Relaxed structures from a DFT study of the reaction GeH3* → GeH2* + H* (decomposition of an adsorbed fragment; the group's H moves to a surface Ge atom that is three or more bonds from its site, and its Ge atom bonds to a surface Ge atom that is two bonds from its site) at the two atoms of one dimer (Ge-GeH3 and Ge-H) on otherwise clean Si(001)-2×1, with its top layer of Ge

They can include metastable forms and reference structures, such as a clean host or a free molecule. Learned potentials proposed many of the starting structures, and made any amorphous part.

A slab (Ge17H38Si96), relaxed in r2SCAN+rVV10 with the first 64 atoms held:
151
Lattice="15.3748 0 0 0 15.3748 0 0 0 25" pbc="T T F"
H 1.922 0.789 6
H 5.766 0.789 6
H 9.609 0.789 6
H 13.453 0.789 6
H 1.922 3.055 6
H 5.766 3.055 6
H 9.609 3.055 6
H 13.453 3.055 6
H 1.922 4.633 6
H 5.766 4.633 6
H 9.609 4.633 6
H 13.453 4.633 6
H 1.922 6.899 6
H 5.766 6.899 6
H 9.609 6.899 6
H 13.453 6.899 6
H 1.922 8.476 6
H 5.766 8.476 6
H 9.609 8.476 6
H 13.453 8.476 6
H 1.922 10.742 6
H 5.766 10.742 6
H 9.609 10.742 6
H 13.453 10.742 6
H 1.922 12.32 6
H 5.766 12.32 6
H 9.609 12.32 6
H 13.453 12.32 6
H 1.922 14.586 6
H 5.766 14.586 6
H 9.609 14.586 6
H 13.453 14.586 6
Si 1.922 1.922 6.968
Si 5.766 1.922 6.968
Si 9.609 1.922 6.968
Si 13.453 1.922 6.968
Si 1.922 5.766 6.968
Si 5.766 5.766 6.968
Si 9.609 5.766 6.968
Si 13.453 5.766 6.968
Si 1.922 9.609 6.968
Si 5.766 9.609 6.968
Si 9.609 9.609 6.968
Si 13.453 9.609 6.968
Si 1.922 13.453 6.968
Si 5.766 13.453 6.968
Si 9.609 13.453 6.968
Si 13.453 13.453 6.968
Si 0 1.922 8.327
Si 3.844 1.922 8.327
Si 7.687 1.922 8.327
Si 11.531 1.922 8.327
Si 0 5.766 8.327
Si 3.844 5.766 8.327
Si 7.687 5.766 8.327
Si 11.531 5.766 8.327
Si 0 9.609 8.327
Si 3.844 9.609 8.327
Si 7.687 9.609 8.327
Si 11.531 9.609 8.327
Si 0 13.453 8.327
Si 3.844 13.453 8.327
Si 7.687 13.453 8.327
Si 11.531 13.453 8.327
Si 3.869 0.002 9.701
Si 7.652 0 9.697
Si 11.543 0.005 9.697
Si 15.328 0.001 9.686
Si 3.873 3.836 9.671
Si 7.659 3.84 9.67
Si 11.582 3.827 9.671
Si 15.351 3.838 9.687
Si 3.878 7.695 9.679
Si 7.653 7.693 9.682
Si 11.58 7.701 9.66
Si 15.354 7.689 9.675
Si 3.882 11.529 9.689
Si 7.652 11.53 9.688
Si 11.54 11.527 9.703
Si 15.341 11.534 9.69
Si 9.625 3.806 10.921
Si 9.634 7.723 10.919
Si 1.9 0.001 10.973
Si 9.592 0.015 11.003
Si 1.933 3.842 10.964
Si 1.925 7.687 10.958
Si 1.926 11.533 10.964
Si 9.581 11.513 11.005
Si 5.766 0.004 11.147
Si 13.437 0.005 11.127
Si 5.764 3.837 11.09
Si 13.463 3.823 11.124
Si 5.759 7.71 11.123
Si 13.464 7.689 11.095
Si 5.773 11.52 11.134
Si 13.443 11.54 11.127
Si 9.714 5.766 12.135
Si 1.911 1.925 12.31
Si 9.593 1.945 12.346
Si 1.985 5.762 12.282
Si 1.955 9.611 12.282
Si 9.542 9.58 12.344
Si 1.919 13.451 12.309
Si 9.598 13.451 12.325
Si 5.757 1.944 12.532
Si 5.746 5.759 12.457
Si 13.478 5.766 12.482
Si 13.445 9.603 12.501
Si 5.766 13.446 12.53
Si 13.442 13.457 12.533
Si 13.42 1.916 12.551
Si 5.769 9.612 12.567
Si 7.857 5.772 13.47
Si 0.11 5.793 13.732
Si 11.46 5.761 13.699
Si 0.086 9.57 13.747
Si 0.061 1.781 13.809
Si 11.404 1.845 13.829
Si 3.761 2.056 13.802
Si 3.779 5.68 13.797
Si 11.437 9.561 13.771
Si 3.743 9.7 13.795
Si 3.769 13.323 13.803
Si 7.754 13.324 13.824
Si 0.07 13.589 13.805
Si 11.447 13.592 13.821
Si 7.728 2.031 13.87
Si 7.752 9.644 13.903
Ge 2.914 0.001 14.61
Ge 1.004 3.791 14.632
Ge 0.991 11.575 14.633
Ge 10.536 11.568 14.647
Ge 8.651 15.357 14.671
Ge 10.88 3.861 15.001
Ge 8.39 4.059 15.042
Ge 8.306 7.531 15.016
Ge 10.801 7.628 15.018
Ge 0.774 7.678 15.039
Ge 3.265 7.689 14.99
Ge 11.033 0.021 15.424
Ge 3.379 3.864 15.406
Ge 3.364 11.514 15.406
Ge 8.169 11.517 15.438
Ge 0.53 15.372 15.416
H 11.435 3.946 16.433
H 11.397 7.61 16.434
H 0.162 7.669 16.445
H 3.759 7.691 16.446
H 6.058 5.744 16.746
Ge 7.593 5.786 16.675
H 8.147 5.786 18.108

A slab (Ge17H36Si96), relaxed in r2SCAN+rVV10 with the first 64 atoms held:
149
Lattice="15.3748 0 0 0 15.3748 0 0 0 25" pbc="T T F"
H 1.922 0.789 6
H 5.766 0.789 6
H 9.609 0.789 6
H 13.453 0.789 6
H 1.922 3.055 6
H 5.766 3.055 6
H 9.609 3.055 6
H 13.453 3.055 6
H 1.922 4.633 6
H 5.766 4.633 6
H 9.609 4.633 6
H 13.453 4.633 6
H 1.922 6.899 6
H 5.766 6.899 6
H 9.609 6.899 6
H 13.453 6.899 6
H 1.922 8.476 6
H 5.766 8.476 6
H 9.609 8.476 6
H 13.453 8.476 6
H 1.922 10.742 6
H 5.766 10.742 6
H 9.609 10.742 6
H 13.453 10.742 6
H 1.922 12.32 6
H 5.766 12.32 6
H 9.609 12.32 6
H 13.453 12.32 6
H 1.922 14.586 6
H 5.766 14.586 6
H 9.609 14.586 6
H 13.453 14.586 6
Si 1.922 1.922 6.968
Si 5.766 1.922 6.968
Si 9.609 1.922 6.968
Si 13.453 1.922 6.968
Si 1.922 5.766 6.968
Si 5.766 5.766 6.968
Si 9.609 5.766 6.968
Si 13.453 5.766 6.968
Si 1.922 9.609 6.968
Si 5.766 9.609 6.968
Si 9.609 9.609 6.968
Si 13.453 9.609 6.968
Si 1.922 13.453 6.968
Si 5.766 13.453 6.968
Si 9.609 13.453 6.968
Si 13.453 13.453 6.968
Si 0 1.922 8.327
Si 3.844 1.922 8.327
Si 7.687 1.922 8.327
Si 11.531 1.922 8.327
Si 0 5.766 8.327
Si 3.844 5.766 8.327
Si 7.687 5.766 8.327
Si 11.531 5.766 8.327
Si 0 9.609 8.327
Si 3.844 9.609 8.327
Si 7.687 9.609 8.327
Si 11.531 9.609 8.327
Si 0 13.453 8.327
Si 3.844 13.453 8.327
Si 7.687 13.453 8.327
Si 11.531 13.453 8.327
Si 3.87 0.002 9.699
Si 7.653 0.001 9.698
Si 11.541 0.006 9.698
Si 15.328 0.001 9.685
Si 3.875 3.837 9.672
Si 7.663 3.839 9.672
Si 11.583 3.827 9.671
Si 15.353 3.839 9.688
Si 3.873 7.695 9.681
Si 7.65 7.693 9.681
Si 11.577 7.7 9.659
Si 15.354 7.689 9.676
Si 3.882 11.528 9.688
Si 7.653 11.53 9.686
Si 11.54 11.527 9.702
Si 15.342 11.533 9.691
Si 9.629 3.807 10.928
Si 9.63 7.724 10.918
Si 1.901 0 10.97
Si 9.593 0.021 11.01
Si 1.934 3.844 10.968
Si 1.922 7.687 10.966
Si 1.926 11.53 10.968
Si 9.581 11.513 11.003
Si 5.766 0.002 11.144
Si 13.437 0.003 11.124
Si 5.767 3.834 11.087
Si 13.464 3.821 11.122
Si 5.755 7.712 11.12
Si 13.461 7.689 11.091
Si 5.775 11.521 11.13
Si 13.444 11.539 11.125
Si 9.713 5.767 12.137
Si 1.914 1.924 12.308
Si 1.992 5.767 12.295
Si 1.958 9.607 12.295
Si 9.541 9.581 12.342
Si 1.92 13.451 12.307
Si 9.596 13.452 12.322
Si 9.593 1.955 12.364
Si 5.748 5.759 12.449
Si 5.756 1.94 12.53
Si 13.427 1.913 12.547
Si 13.473 5.767 12.475
Si 13.437 9.601 12.497
Si 5.765 13.446 12.528
Si 13.443 13.456 12.53
Si 5.772 9.615 12.563
Si 7.852 5.777 13.466
Si 0.097 5.792 13.734
Si 11.465 5.755 13.7
Si 0.065 1.777 13.806
Si 11.421 1.833 13.833
Si 3.762 2.057 13.8
Si 3.793 5.672 13.799
Si 0.07 9.567 13.752
Si 11.433 9.556 13.769
Si 3.754 9.71 13.797
Si 3.769 13.321 13.801
Si 7.754 13.323 13.821
Si 0.069 13.59 13.802
Si 11.447 13.583 13.815
Si 7.719 2.031 13.877
Si 7.753 9.644 13.901
Ge 2.915 0.001 14.606
Ge 0.998 3.79 14.626
Ge 0.982 11.572 14.628
Ge 10.533 11.563 14.644
Ge 8.648 15.356 14.666
Ge 10.877 3.853 15
Ge 8.379 4.062 15.041
Ge 8.306 7.532 15.013
Ge 10.802 7.623 15.018
Ge 0.796 7.676 15.021
Ge 3.307 7.689 14.985
Ge 11.03 0.007 15.417
Ge 3.377 3.861 15.407
Ge 3.358 11.519 15.408
Ge 8.168 11.517 15.437
Ge 0.532 15.37 15.413
H 11.396 7.614 16.434
H 3.788 7.691 16.445
H 6.035 5.755 16.704
Ge 7.571 5.791 16.665
H 8.098 5.79 18.108

A slab (Ge17H38Si96), relaxed in r2SCAN+rVV10 with the first 64 atoms held:
151
Lattice="15.3748 0 0 0 15.3748 0 0 0 25" pbc="T T F"
H 1.922 0.789 6
H 5.766 0.789 6
H 9.609 0.789 6
H 13.453 0.789 6
H 1.922 3.055 6
H 5.766 3.055 6
H 9.609 3.055 6
H 13.453 3.055 6
H 1.922 4.633 6
H 5.766 4.633 6
H 9.609 4.633 6
H 13.453 4.633 6
H 1.922 6.899 6
H 5.766 6.899 6
H 9.609 6.899 6
H 13.453 6.899 6
H 1.922 8.476 6
H 5.766 8.476 6
H 9.609 8.476 6
H 13.453 8.476 6
H 1.922 10.742 6
H 5.766 10.742 6
H 9.609 10.742 6
H 13.453 10.742 6
H 1.922 12.32 6
H 5.766 12.32 6
H 9.609 12.32 6
H 13.453 12.32 6
H 1.922 14.586 6
H 5.766 14.586 6
H 9.609 14.586 6
H 13.453 14.586 6
Si 1.922 1.922 6.968
Si 5.766 1.922 6.968
Si 9.609 1.922 6.968
Si 13.453 1.922 6.968
Si 1.922 5.766 6.968
Si 5.766 5.766 6.968
Si 9.609 5.766 6.968
Si 13.453 5.766 6.968
Si 1.922 9.609 6.968
Si 5.766 9.609 6.968
Si 9.609 9.609 6.968
Si 13.453 9.609 6.968
Si 1.922 13.453 6.968
Si 5.766 13.453 6.968
Si 9.609 13.453 6.968
Si 13.453 13.453 6.968
Si 0 1.922 8.327
Si 3.844 1.922 8.327
Si 7.687 1.922 8.327
Si 11.531 1.922 8.327
Si 0 5.766 8.327
Si 3.844 5.766 8.327
Si 7.687 5.766 8.327
Si 11.531 5.766 8.327
Si 0 9.609 8.327
Si 3.844 9.609 8.327
Si 7.687 9.609 8.327
Si 11.531 9.609 8.327
Si 0 13.453 8.327
Si 3.844 13.453 8.327
Si 7.687 13.453 8.327
Si 11.531 13.453 8.327
Si 15.324 -0.001 9.684
Si 3.892 3.845 9.691
Si 7.664 3.845 9.687
Si 15.346 3.845 9.692
Si 11.551 3.85 9.701
Si 3.861 7.681 9.679
Si 7.65 7.683 9.679
Si 11.57 7.674 9.663
Si 15.336 7.685 9.681
Si 3.888 11.539 9.675
Si 7.671 11.537 9.674
Si 11.595 11.544 9.667
Si 15.364 11.533 9.687
Si 3.867 15.372 9.696
Si 7.64 15.372 9.694
Si 11.527 15.368 9.694
Si 9.622 7.65 10.925
Si 9.645 11.566 10.922
Si 1.899 0.002 10.964
Si 1.935 3.845 10.965
Si 9.596 3.867 11
Si 1.908 7.689 10.966
Si 1.948 11.534 10.966
Si 9.576 15.357 11.002
Si 5.788 3.843 11.136
Si 13.451 3.85 11.131
Si 5.747 7.67 11.104
Si 13.443 7.681 11.109
Si 13.475 11.534 11.118
Si 5.779 11.552 11.1
Si 5.754 15.368 11.147
Si 13.422 15.372 11.113
Si 9.714 9.609 12.137
Si 1.914 1.923 12.302
Si 9.557 1.923 12.299
Si 1.911 5.767 12.302
Si 9.565 5.796 12.344
Si 1.948 9.611 12.303
Si 9.536 13.424 12.348
Si 1.913 13.456 12.302
Si 5.76 9.612 12.442
Si 5.774 1.92 12.539
Si 13.449 1.915 12.514
Si 5.766 5.773 12.54
Si 13.435 5.774 12.532
Si 13.486 9.605 12.498
Si 13.448 13.455 12.519
Si 5.779 13.441 12.555
Si 7.859 9.614 13.474
Si 11.458 9.604 13.701
Si 0.067 1.791 13.798
Si 7.773 1.843 13.821
Si 11.428 1.956 13.759
Si 3.764 2.051 13.794
Si 3.76 5.633 13.791
Si 11.41 5.779 13.789
Si 0.065 5.901 13.798
Si 0.095 9.478 13.787
Si 3.806 9.739 13.793
Si 3.763 13.323 13.793
Si 11.43 13.398 13.782
Si 0.068 13.582 13.801
Si 7.743 5.823 13.871
Si 7.748 13.472 13.912
Ge 2.905 -0.001 14.608
Ge 0.924 3.847 14.604
Ge 2.926 7.693 14.601
Ge 0.942 11.531 14.603
Ge 10.456 15.366 14.666
Ge 10.832 7.734 15.022
Ge 8.338 7.879 15.037
Ge 8.304 11.367 15.023
Ge 10.799 11.464 15.024
Ge 8.308 3.825 15.055
Ge 10.801 3.856 15.058
Ge 0.522 0 15.412
Ge 8.098 0.003 15.421
Ge 3.306 3.843 15.408
Ge 0.541 7.694 15.408
Ge 3.326 11.53 15.406
H 11.41 7.787 16.445
H 11.398 11.449 16.438
H 7.801 3.802 16.505
H 11.397 3.819 16.472
H 6.014 9.607 16.674
Ge 7.553 9.619 16.658
H 8.051 9.615 18.112

A slab (Ge17H36Si96), relaxed in r2SCAN+rVV10 with the first 64 atoms held:
149
Lattice="15.3748 0 0 0 15.3748 0 0 0 25" pbc="T T F"
H 1.922 0.789 6
H 5.766 0.789 6
H 9.609 0.789 6
H 13.453 0.789 6
H 1.922 3.055 6
H 5.766 3.055 6
H 9.609 3.055 6
H 13.453 3.055 6
H 1.922 4.633 6
H 5.766 4.633 6
H 9.609 4.633 6
H 13.453 4.633 6
H 1.922 6.899 6
H 5.766 6.899 6
H 9.609 6.899 6
H 13.453 6.899 6
H 1.922 8.476 6
H 5.766 8.476 6
H 9.609 8.476 6
H 13.453 8.476 6
H 1.922 10.742 6
H 5.766 10.742 6
H 9.609 10.742 6
H 13.453 10.742 6
H 1.922 12.32 6
H 5.766 12.32 6
H 9.609 12.32 6
H 13.453 12.32 6
H 1.922 14.586 6
H 5.766 14.586 6
H 9.609 14.586 6
H 13.453 14.586 6
Si 1.922 1.922 6.968
Si 5.766 1.922 6.968
Si 9.609 1.922 6.968
Si 13.453 1.922 6.968
Si 1.922 5.766 6.968
Si 5.766 5.766 6.968
Si 9.609 5.766 6.968
Si 13.453 5.766 6.968
Si 1.922 9.609 6.968
Si 5.766 9.609 6.968
Si 9.609 9.609 6.968
Si 13.453 9.609 6.968
Si 1.922 13.453 6.968
Si 5.766 13.453 6.968
Si 9.609 13.453 6.968
Si 13.453 13.453 6.968
Si 0 1.922 8.327
Si 3.844 1.922 8.327
Si 7.687 1.922 8.327
Si 11.531 1.922 8.327
Si 0 5.766 8.327
Si 3.844 5.766 8.327
Si 7.687 5.766 8.327
Si 11.531 5.766 8.327
Si 0 9.609 8.327
Si 3.844 9.609 8.327
Si 7.687 9.609 8.327
Si 11.531 9.609 8.327
Si 0 13.453 8.327
Si 3.844 13.453 8.327
Si 7.687 13.453 8.327
Si 11.531 13.453 8.327
Si 15.326 -0.001 9.682
Si 3.891 3.846 9.691
Si 7.662 3.845 9.686
Si 11.549 3.85 9.703
Si 15.345 3.845 9.691
Si 3.859 7.68 9.677
Si 7.651 7.684 9.68
Si 11.571 7.674 9.663
Si 15.338 7.686 9.68
Si 3.889 11.539 9.674
Si 7.674 11.537 9.676
Si 11.595 11.545 9.668
Si 15.365 11.533 9.686
Si 3.867 15.372 9.694
Si 7.642 15.372 9.696
Si 11.526 15.368 9.697
Si 9.624 7.649 10.928
Si 9.648 11.571 10.928
Si 1.899 0.001 10.964
Si 1.934 3.844 10.965
Si 9.592 3.866 11.002
Si 1.908 7.688 10.965
Si 1.949 11.533 10.966
Si 9.576 15.357 11.012
Si 5.787 3.844 11.135
Si 13.451 3.85 11.131
Si 5.744 7.67 11.099
Si 13.446 7.68 11.106
Si 13.478 11.534 11.116
Si 5.779 11.553 11.099
Si 5.752 15.368 11.144
Si 13.425 15.372 11.11
Si 9.712 9.613 12.138
Si 1.914 1.922 12.302
Si 9.559 1.929 12.31
Si 1.91 5.766 12.301
Si 9.566 5.79 12.349
Si 1.949 9.61 12.303
Si 1.915 13.455 12.301
Si 5.754 9.61 12.437
Si 9.535 13.421 12.365
Si 5.768 1.92 12.535
Si 13.452 1.913 12.512
Si 5.761 5.774 12.536
Si 13.437 5.775 12.53
Si 13.492 9.605 12.494
Si 13.458 13.455 12.515
Si 5.776 13.442 12.552
Si 7.851 9.609 13.469
Si 11.469 9.598 13.699
Si 0.067 1.79 13.798
Si 7.759 1.832 13.822
Si 11.436 1.951 13.759
Si 3.762 2.052 13.794
Si 3.758 5.634 13.791
Si 11.415 5.777 13.788
Si 0.065 5.901 13.798
Si 0.097 9.477 13.788
Si 3.805 9.739 13.794
Si 3.762 13.324 13.792
Si 11.451 13.399 13.789
Si 0.073 13.583 13.801
Si 7.732 5.83 13.869
Si 7.738 13.48 13.915
Ge 2.905 0.001 14.608
Ge 0.923 3.846 14.605
Ge 2.924 7.693 14.602
Ge 0.943 11.53 14.603
Ge 10.473 15.359 14.671
Ge 8.313 3.825 15.037
Ge 10.833 7.731 15.02
Ge 8.338 7.88 15.035
Ge 8.264 11.367 15.021
Ge 10.773 11.464 14.996
Ge 10.815 3.852 15.057
Ge 0.523 0.001 15.413
Ge 8.107 0 15.424
Ge 3.305 3.844 15.408
Ge 0.54 7.693 15.41
Ge 3.327 11.531 15.405
H 11.408 7.784 16.443
H 11.407 3.82 16.473
H 6.012 9.586 16.707
Ge 7.549 9.613 16.663
H 8.076 9.619 18.106
